hexagonal YSi2, (11-20) face, 4.1 Å thick layer by PBEsol => surface energy per unit area 1.08 J/m²
orthorhombic Ga2AlAsSb2 [Imm2], (100) face, 8.5 Å thick layer by PBE (remark: doubtful: it includes the strain energy of another functional's geometry) => surface energy per unit area 0.50 J/m²
rhombohedral ordered CdS0.5Se0.5 [R-3m], (11-20) face, 7.9 Å thick layer by PBEsol (remark: doubtful: it includes the strain energy of another functional's geometry) => surface energy per unit area 0.68 J/m²
trigonal CoCuAl3 [P3m1], (11-20) face, 8.1 Å thick layer by MACE-MPA-0 (machine-learned potential) => surface energy per unit area 1.48 J/m²
tetragonal AgCuSn [I4/mmm], (001) face, 6.4 Å thick layer by SevenNet-0 (machine-learned potential) => surface energy per unit area 0.31 J/m²
vacancy-ordered double perovskite Rb2PdCl6, (111) face, 17.1 Å thick layer by vdW-DF (remark: doubtful: it includes the strain energy of another functional's geometry) => surface energy per unit area 0.22 J/m²
monoclinic HfO2 [P2_1/c], (010) face, 5.2 Å thick layer by LDA => surface energy per unit area 3.08 J/m²
Si2CN4 [Aea2], (100) surface, 11.1 Å film by optB88-vdW (remark: doubtful: it includes the strain energy of another functional's geometry) => surface energy per unit area 1.42 J/m²
KLaHf2O6 [I-42m], (100) surface, 5.7 Å film by r2SCAN+D3(BJ) => surface energy per unit area 1.34 J/m²
CoNiB2 [Pmn21], (100) surface, 7.4 Å film by MACE-MPA-0 (machine-learned potential) => surface energy per unit area 2.62 J/m²
β-Sn3N4 [P63/m], (0001) surface, 5.2 Å film by PBEsol+D3 (remark: doubtful: it includes the strain energy of another functional's geometry) => surface energy per unit area 1.73 J/m²
orthorhombic MoGeSi [Pmn2_1], (100) face, 6.7 Å thick layer by MACE-MPA-0 (machine-learned potential) => surface energy per unit area 2.08 J/m²
GaAlWO6 [P-421m], (100) surface, 4.6 Å film by PBEsol (remark: doubtful: it includes the strain energy of another functional's geometry) => surface energy per unit area 1.24 J/m²
orthorhombic ordered Ge0.5Si0.5O2 [Cmmm], (010) face, 12.3 Å thick layer by rigid-ion Morse (force field) => surface energy per unit area 1.85 J/m²
orthorhombic In3P2As [Imm2], (010) face, 18.9 Å thick layer by PBEsol => surface energy per unit area 0.69 J/m²
orthorhombic HfTaNbC3 [Imm2], (010) face, 6.7 Å thick layer by WC (remark: doubtful: it includes the strain energy of another functional's geometry) => surface energy per unit area 1.83 J/m²
orthorhombic MoCo2B4 [Immm], (001) face, 6.2 Å thick layer by PET-OMat-S (machine-learned potential) => surface energy per unit area 2.30 J/m²
NiAs-type AuSn, (11-20) face, 6.5 Å thick layer by PBE (remark: doubtful: it includes the strain energy of another functional's geometry) => surface energy per unit area 0.63 J/m²
rhombohedral Sb [R-3m], (11-20) face, 13.0 Å thick layer by PET-MAD-S 1.6 (machine-learned potential) => surface energy per unit area 0.50 J/m²
monoclinic In2AlP2As [Cm], (010) face, 4.1 Å thick layer by PBE+D3 (remark: doubtful: it includes the strain energy of another functional's geometry) => surface energy per unit area 0.70 J/m²
tetragonal Sr2HfTiO6 [I4/m], (100) face, 5.7 Å thick layer by MACE-MPA-0 (machine-learned potential) => surface energy per unit area 0.87 J/m²
hexagonal ordered Hf0.5Ti0.5N [P-6m2], (11-20) face, 6.1 Å thick layer by PBEsol (remark: doubtful: it includes the strain energy of another functional's geometry) => surface energy per unit area 2.94 J/m²
trigonal ordered Sc0.5In0.5N [P3m1], (11-20) face, 5.3 Å thick layer by PBEsol => surface energy per unit area 1.59 J/m²
C40 NbSi2 [P6_222], (0001) face, 4.4 Å thick layer by PBE (remark: doubtful: it includes the strain energy of another functional's geometry) => surface energy per unit area 2.19 J/m²
antifluorite Na2S [Fm-3m], (111) face, 15.1 Å thick layer by PBE+D3 (remark: doubtful: it includes the strain energy of another functional's geometry) => surface energy per unit area 0.45 J/m²
TiVSi2 [Immm], (100) surface, 6.8 Å film by PBE (remark: doubtful: it includes the strain energy of another functional's geometry) => surface energy per unit area 1.75 J/m²
C54 TiSi2 [Fddd], (001) surface, 6.4 Å film by r²SCAN (remark: doubtful: it includes the strain energy of another functional's geometry) => surface energy per unit area 2.02 J/m²
monoclinic Ga6P5As [C2], (100) face, 17.6 Å thick layer by MACE-MPA-0 (machine-learned potential) => surface energy per unit area 0.74 J/m²
FePtNi2 [Pmmm], (110) surface, 8.4 Å film by r²SCAN (remark: doubtful: it includes the strain energy of another functional's geometry) => surface energy per unit area 1.87 J/m²
orthorhombic CrSnO4 [Cmmm], (100) face, 6.5 Å thick layer by PBEsol => surface energy per unit area 0.97 J/m²
L10 PtPd, (101) face, 13.5 Å thick layer by PET-OMat-S (machine-learned potential) => surface energy per unit area 1.44 J/m²
tetragonal SrAl4 [I4/mmm], (100) face, 13.2 Å thick layer by PBEsol => surface energy per unit area 0.88 J/m²